- As dangling bond (backed by one As, one Ga and one In) with added Cl near the interface of Al2O3 on As-terminated In0.5Ga0.5As(001), 0.9 Å into the In0.5Ga0.5As from interface 1, the upper As-terminated (001) face of In0.5Ga0.5As against Al2O3: r2SCAN (remark: one site in one model; one charge is only metastable; a lower structure may be missing; the passivant doesn't stay bonded at the defect; the defect moves or rebonds away from this site; a nearby site is lower; a lower state of another sort isn't counted; the same calculation in HSE06 missed its lab check) transition level above valence band of In0.5Ga0.5As (0/-1) -0.52 eV